Task: estimate the GGA-PBEsol result for La2O3 (P-3m1, no. 164) (A-type structure, pulled in tension along [2-1-10], other stress components fully relaxed) (remark: past the first instability in r2SCAN).
Answer: σ_true at 7.5% tensile strain 6.51 GPa, σ_true at 10% tensile strain 8.47 GPa, σ_true at 12.5% tensile strain 10.4 GPa, σ_true at 15% tensile strain 12.1 GPa, σ_true at 17.5% tensile strain 13.5 GPa and σ_true at 20% tensile strain 14.7 GPa

Task: estimate the r2SCAN+rVV10 result for the reaction Si-C + CH3OH → Si-OCH3 + H-C of one molecule with one Si-C bond in organosilicate glass (SiCOH) with 25% of its bridges as Si-CH2-Si (Si32C16O48H32 model) (product state for one representative 1.86 Å Si–C bond, attacked Si initially coordinated by 2 O and 2 C, leaving C by 2 H and 2 Si at 108°, 110° and 118° to that bond) (remark: the glass is a bond-switching model).
Answer: partial charge of the attacked silicon from Bader analysis 3.14 e, Bader charge on the leaving C atom -0.75 e, net atomic charge of the molecule's O from Bader analysis -1.40 e and Bader effective charge of the H atom that undergoes transfer 0.01 e

Q: What does LAK on r2SCAN geometries give for As-substituted InGaZnO4 (R3m, 11.1% of the Ga sublattice, 1.4×10²¹ cm⁻³) (crystal with separate Ga and Zn layers, neutral dopants in a periodic supercell, undoped r2SCAN lattice parameters, Cs site symmetry, without SOC) (remark: not checked against measurements; another form is close in energy, and other methods may prefer it)?
A: The computed mean in-gap impurity-band position ⟨EIB⟩ − E_VBM is 1.29 eV, the computed offset from the valence band maximum to the bottom of the in-gap dopant band is 0.92 eV, the computed highest energy of the in-gap dopant band relative to the VB edge is 1.39 eV, the occupancy of the in-gap impurity band is 100 %, the As contribution to the impurity band in the band gap is 24 % and the total projected weight of the in-gap impurity states on As's neighbors is 55 %.

Q: What does HSE give for interstitial C near the nitrided SiO2/4H-SiC(11-20) interface (0.9 Å into the amorphous SiO2 from interface 2, bonded to 1 N at charge +2, bonded to 1 H + 1 O + 2 Si at charge -2, Fermi level at the VBM of 4H-SiC, against graphite) (remark: one site in one model; includes a wider rearrangement of the stack; the defect moves or rebonds away from this site; not checked against measurements)?
A: The defect formation energy E_f for q = -2 is 11.02 eV.

Task: estimate the rev-vdW-DF2 result for the band of the bend of CH bonded to two C and Ru (the 5th highest in wavenumber of 6 such; 2 modes per cell) at the reacting site after the step RuCp2 → Ru(C5H5)* + C5H5* on uncovered (111) face of rhodium (cell area 1.0 nm²) (remark: not checked against measurements; the product may have lower forms).
Answer: IR band intensity per simulation cell (electric field along the surface normal) 0.1 km/mol

Q: What does PBE0-D3(BJ)/SMD//B3LYP-D4 with 12 explicit outer waters give for the electrode half-reaction [WOF2(OH)(H2O)2] + H⁺ + e⁻ = [WF2(OH)2(H2O)2] in water (remark: the method's mean absolute error on like measurements is 0.19 V)?
A: The standard reduction potential on the SHE scale is -0.77 V.

Q: What does LDA give for polar orthorhombic (Pca21) ZrO2 ((011) film at +1% biaxial strain, uniform polarization reversal with oxygen crossing the cation planes, through Pbcm) (remark: the same calculation in r2SCAN+rVV10 missed its lab check; real films switch at far lower fields)?
A: The intrinsic coercive field from the maximum slope of the switching path, forward is 14.6 MV/cm and the intrinsic coercive field from max. dE/dP along the path, backward switching is 14.6 MV/cm.

Task: estimate the TASK on r2SCAN geometries result for InGaZnO4 (R3m) with Te on 11.1% of the Ga sites (1.4×10²¹ cm⁻³) (crystal with Ga and Zn in separate layers, periodic array of neutral dopants, at the undoped r2SCAN lattice, site symmetry m, no spin-orbit coupling) (remark: not checked against measurements; another form is close in energy, and other methods may prefer it).
Answer: shift of the valence band maximum on doping, referenced to the host atomic cores 0.010 eV, retained spectral weight at the valence band maximum (VBM) 90 %, Te character of the VBM 0.5 % and minority-minus-majority spin splitting of the valence band maximum (VBM) 0.012 eV

Q: What does GGA-PBEsol give for the band of the antisymmetric Si-C stretch of CH3 bonded to Si (mixed with the rock of CH3 bonded to Si; 2 modes per cell) at the reacting site before the step Cl* + SiMe3* → SiMe3Cl (earlier: SiMe3Cl dissociates at its bond to Cl) on uncovered (111) face of iridium (cell area 1.0 nm²) (remark: such values missed their lab check in r2SCAN+rVV10)?
A: The intensity-weighted harmonic frequency ΣI_iω_i/ΣI_i is 648 cm-1.

Task: estimate the RPBE//r2SCAN+rVV10 result for the reaction SiH3* → SiH2* + H* (decomposition of an adsorbed fragment; the group's H moves to a surface N atom that is two bonds from its site, and its Si atom bonds to a surface In atom that is three or more bonds from its site) at two bonded surface atoms (In-H and N-SiH3) on otherwise clean InN(10-10) (1.61 nm² cell) (remark: not checked against measurements; other bonds change too; the product isn't quite the equation's).
Answer: net energy change on reaction, ΔE 0.25 eV

Task: estimate the r2SCAN ΔSCF on r2SCAN+rVV10 geometries result for a C atom (in C6H20N4Ta; bonded to 3 H and N; one of 6 alike) of the adsorbed product of the step O-Ta(NMe2)4* + NH3 → O-Ta(NH2)(NMe2)3* + HNMe2 (earlier: Ta(NMe2)5 binds at O-H and loses NMe2 as HNMe2) on α-cristobalite SiO2(101) surface with 4.9 single silanol groups per nm² (surface coverage 0.61 nm⁻²) (remark: not checked against measurements; the product may have lower forms).
Answer: core-level C 1s binding-energy shift relative to C bonded to 3 H and N in gaseous Ta(NMe2)5 0.73 eV, initial-state part of the C 1s shift (relative to C bonded to 3 H and N in gaseous Ta(NMe2)5) 1.14 eV and final-state (screening) part of the C 1s shift (relative to C bonded to 3 H and N in gaseous Ta(NMe2)5) -0.41 eV

Q: What does rev-vdW-DF2 give for the transition state for diffusion of O into the Mo/Si-terminated tetragonal MoSi2(110) surface (θ_O = 5.6 nm⁻² (3 atoms/cell), least-bound adatom between its lowest on-surface minimum and its lowest subsurface minimum at depth ≤ 2.15 Å, rest of the adlayer still adsorbed) (remark: the saddle leads to a state with another adatom moved)?
A: The maximum displacement d_max of any host atom in response to all O in the supercell is 1.27 Å and the host-lattice strain energy per cell due to all O atoms is 1.67 eV.

Q: What does r²SCAN give for ZrAl3 (I4/mmm) (D023 structure, in shear on (001) along [110], other stresses relaxed)?
A: The τ_true at shear strain γ = 1.4% is 1.30 GPa, the τ_true at shear strain γ = 3.5% is 3.22 GPa, the τ_true at shear strain γ = 7% is 6.28 GPa, the τ_true at shear strain γ = 10.5% is 8.98 GPa, the τ_true at shear strain γ = 14% is 11.3 GPa and the τ_true at shear strain γ = 17.5% is 13.1 GPa.

Task: estimate the DD-r2SCAN result for the Va_O–Va_Zr center in HfZrO4 (Pc, no. 7) (at an O site coordinated by 1 Hf and 2 Zr (mean distance 2.11 Å), magnetic moment 0 μB in charge state 0 and 1 μB in charge state -1) (remark: one charge is never the lowest (negative U)).
Answer: mass-weighted displacement ΔQ between charge states 0 and -1 3.83 amu^½ Å and maximum atomic displacement between charge states 0 and -1 0.55 Å

Task: estimate the B3LYP-D4/C-PCM result for the TS of Ge-Si bond scission in GeH2(OH)-SiH3 (SiGe cluster model) via acid hydrolysis by H3O⁺ in aqueous solution (3 further explicit waters, etchant at 1 mol/L, direct path with no adduct; at this point: Ge-O forms, Ge-Si breaks and 4 H transfers).
Answer: Ge-Si bond distance (bond to the leaving group) 3.017 Å, imag. freq. (abs. value) 1152 cm-1, length of the partially formed Ge-O bond 1.997 Å and angle between the incoming and leaving groups at the reaction center 174 deg

Task: estimate the optB88-vdW//rev-vdW-DF2 result for breakdown of Mo(CO)6* into Mo(CO)5* and CO* on an Mo(321) surface carrying a preadsorbed O layer of 10.8 atoms per nm² (surface cell area 1.67 nm²) (remark: the same calculation in rev-vdW-DF2 missed its lab check on clean surfaces' barriers; the layer rearranges into a higher form than its reference, and a lower one may exist; the clean surface was searched harder than the layer; it binds differently on the clean surface).
Answer: change in apparent activation energy relative to the clean surface, both measured from the gas phase 4.91 eV

Q: What does HISS give for the Au_Si–N_Si center in Si (net spin moment: 2 μB for charge 0, 1 μB for charge -1) (remark: the spin is unsure; such values missed their lab check)?
A: The vertical photoluminescence energy for electron capture at charge 0 is 0.34 eV, the vertical electron photoionization energy of the defect in charge state -1 is 0.69 eV, the vertical emission energy for radiative hole capture at charge state -1 is 0.73 eV and the vertical absorption energy for exciting a valence band electron to the defect at charge 0 is 1.08 eV.

Q: What does r²SCAN give for an O atom (neighbours Ga at 1.77 Å (which has 4 O), Ga at 1.78 Å (4 O); 2.84 Å from the defect) at an O vacancy (charge +2; the missing O was bonded to 3 Ga; nearest metals Ga at 2.2 Å, Ga at 2.4 Å, Ga at 2.5 Å, Ga at 2.5 Å and Ga at 2.8 Å) in a-Ga-Zn-O (cation ratio Ga:Zn = 5:1) (remark: such values missed their lab check; a learned potential made the glass; includes a lasting rearrangement of the glass; the sign means little, as η is near 1)?
A: The ¹⁷O quadrupole coupling constant (C_Q) is 4.64 MHz and the quadrupole asymmetry parameter η is 0.97.

Q: What does r2SCAN+rVV10 give for a (101) superlattice of rutile TiO2 and GeO2 (2 and 2 cation planes in turn, stress-free, space group P21/c, the ideal rutile cell's axes) (remark: this method missed its lab check; undoped rutile TiO2 comes out much too soft)?
A: The soft-mode frequency along the a axis is 267 cm-1, the b-axis soft-mode frequency is 150 cm-1, the soft TO mode frequency for E ∥ c is 403 cm-1, the soft-mode fraction of the ionic dielectric tensor component ε_ion,aa is 0.23, the fraction of the b-axis ionic permittivity due to the soft mode is 0.19 and the c-axis soft-mode contribution normalized to the c-axis ionic dielectric constant is 0.64.

Task: estimate the HSE result for the La_Hf–W_Hf center in baddeleyite-type HfO2 (charge 0, spin 1/2, about C1 symmetry, nucleus: O with 1 W at 1.94 Å and 2 Hf at 2.16 to 2.17 Å, 1.94 Å from the atom with the most spin).
Answer: ¹⁷O principal hyperfine coupling constant (smallest in magnitude) 6.83 MHz, ¹⁷O A-tensor eigenvalue of intermediate magnitude -8.44 MHz, largest-magnitude principal value of the ¹⁷O hyperfine tensor 10.4 MHz and core correction A1c to the ¹⁷O Fermi-contact hyperfine coupling 1.44 MHz

Q: What does r2SCAN+rVV10 give for the reaction SiH2* → SiH* + H* (further dissociation; following SiH4 → SiH3* + H* and then SiH3* → SiH2* + H*; the grafted Si is bonded to four W of the surface) on unpassivated W(110) surface (1.13 nm² surface cell)?
A: The Bader charge of the reacting W atom at the transition state is 0.09 e, the Bader charge of the reacting Si atom at the transition state is 0.54 e and the Bader charge of the reacting H atom at the transition state is -0.40 e.

Q: What does r2SCAN on r2SCAN+rVV10 geometries give for a surface O atom (bonded to H and Ta, and to Hf of the adsorbate; donating an H bond to O; 1.1 Å below the adsorbate-free surface's top heavy atom) beside the adsorbed product of the step O-Hf(NEtMe)3* + H2O → O-Hf(NEtMe)2(OH)* + HNEtMe (earlier: Hf(NEtMe)4 binds at O-H and loses NEtMe as HNEtMe) on a-Ta2O5 with OH coverage of 4.7 nm⁻² (surface coverage 0.79 nm⁻²) (remark: one small patch, and a learned potential made the glass; the surface is metastable, as it has a lower form; the product may have lower forms)?
A: The Bader charge on O in the ground state is -1.32 e and the O Bader charge (core-hole state, incl. hole charge) is -0.99 e.

Q: What does r2SCAN+rVV10 give for Al:Hf0.75Zr0.25O2 in the antipolar Pbca phase, 12.5 cation% Al, with compensating V_O on 3.12% of O sites (fully relaxed, single Hf21Zr7Al4O62 SQS)?
A: The effective coordination number (ECN) of O is 3.2 and the mean bond distance of O to its bonded neighbours is 2.090 Å.

Q: What does binary-encounter-Bethe (BEB) theory on G0W0 levels//ωB97X-D3(BJ) give for gaseous TiF3 (name: titanium trifluoride) (remark: not checked against measurements)?
A: The electron-impact ionisation rate coefficient for Maxwellian electrons at kT = 2 eV is 5.1e-17 m³/s, the electron-impact ionisation rate coefficient for Maxwellian electrons at kT = 3 eV is 5.3e-16 m³/s, the electron-impact ionisation rate coefficient for Maxwellian electrons at kT = 5 eV is 4.7e-15 m³/s and the electron-impact ionisation rate coefficient for Maxwellian electrons at kT = 10 eV is 3.2e-14 m³/s.

Task: estimate the HSE06 ΔSCF on r2SCAN+rVV10 geometries result for a C atom (bonded to 3 H and N; C-N 1.49 Å; one of 7 alike) of intact adsorbed Sn(NMe2)4 on bare β-Si3N4 (0001) surface (surface coverage 0.67 nm⁻²) (remark: not checked against measurements; the surface is metastable, as it has a lower form).
Answer: C 1s core-level shift relative to C bonded to 3 H and N in gas-phase Sn(NMe2)4 0.57 eV

Task: estimate the binary-encounter-Bethe (BEB) theory on G0W0 levels//ωB97X-D3(BJ) result for gaseous Mn(CO) (name: carbonylmanganese) (remark: not checked against measurements).
Answer: total cross section for ionization by electron impact at 8 eV 0.281 Å², total cross section for ionization by electron impact at 10 eV 1.17 Å², total cross section for ionization by electron impact at 12 eV 1.94 Å², total cross section for ionization by electron impact at 15 eV 2.86 Å², total cross section for ionization by electron impact at 20 eV 4.28 Å² and total cross section for ionization by electron impact at 30 eV 6.08 Å²

Q: What does r²SCAN give for an H atom (neighbours Ga at 1.63 Å (which has 5 O), Ga at 1.65 Å (5 O); nearest O at 2.34 and 2.41 Å) at interstitial H (charge -1; as H on metal; nearest metals Ga at 1.6 Å, Ga at 1.6 Å, Ga at 2.5 Å, Ga at 3.1 Å and Ga at 3.3 Å) in amorphous phase of In-Ga-Zn-O with 1:4:1 cation stoichiometry (remark: such values missed their lab check, which had only other elements; a learned potential made the glass; usually not the lowest form at this charge; includes a lasting rearrangement of the glass)?
A: The NQCC C_Q for ²H is 0.116 MHz and the quadrupole asymmetry parameter η is 0.11.

Q: What does harmonic transition-state theory on rev-vdW-DF2 give for SiCl2F* → SiCl2* + F* on Si/Ti-terminated Ti5Si3(0001) (remark: this method missed its lab check on barriers; the program warned about an electronic state; the barrier may be too low, as DFT didn't follow the whole path)?
A: The log10 k_fwd (s⁻¹) at 200 °C is 5.5, the log10 k_fwd (s⁻¹) at 300 °C is 6.8, the log10 k_fwd (s⁻¹) at 400 °C is 7.8 and the log₁₀(k_−1/s⁻¹), reverse step, per site with θ = 1 for each reacting adsorbate, T = 300 °C is -3.3.

Q: What does PBEsol ΔSCF on r2SCAN+rVV10 geometries give for a C atom (in C2H5; bonded to 3 H and C) of reacted ZnEt2 (split into C2H5Zn (on O) and C2H5 (on Zn)) on hydroxylated wurtzite ZnO(0001), with 5.6 bridging OH per nm² (coverage 0.92 per nm²) (remark: its lab check passed, but had no case like this; the slab has an unscreened polarization field; the slab's own field lowers the top's lines by roughly 0.2 eV against the substrate's; other products may be lower)?
A: The C 1s binding energy (referenced to the vacuum level of the adsorbate-free surface, calibrated to one measured line) is 287.72 eV.

Task: estimate the HSE06 on r2SCAN geometries result for an O atom (bonded to 3 Ga; 2.75 Å from the defect) at interstitial H (charge -1; as H on metal; nearest metals Ga at 1.5 Å, Zn at 2.8 Å, Zn at 2.9 Å, Ga at 3.1 Å and Ga at 3.2 Å) in a-Ga-Zn-O (cation ratio Ga:Zn = 1:1) (remark: such values missed their lab check; a learned potential made the glass; usually not the lowest form at this charge).
Answer: ¹⁷O quadrupole coupling constant (C_Q) 6.19 MHz

Task: estimate the r²SCAN result for O interstitial in amorphous In-Ga-Zn-O (In:Ga:Zn = 2:3:1) (charge 0, as a peroxide ion, with O bonded to Ga at 1.97 Å, In at 2.33 Å, In at 2.57 Å, and O bonded to In at 2.28 Å, In at 2.43 Å) (remark: a learned potential made the glass).
Answer: r(O–O) 1.500 Å, highest harmonic vibrational frequency of the defect atoms (host fixed) 838 cm-1 and mean q_Bader of that O -0.72 e

Q: What does r2SCAN ΔSCF on r2SCAN+rVV10 geometries give for an O atom (bonded to 2 H, and to Ga of the surface) of intact adsorbed H2O on clean (110)-oriented GaAs surface (surface coverage 0.74 nm⁻²) (remark: its lab check passed, but had no case like this)?
A: The O 1s binding energy (referenced to the vacuum level of the adsorbate-free surface, calibrated to one measured line) is 538.59 eV.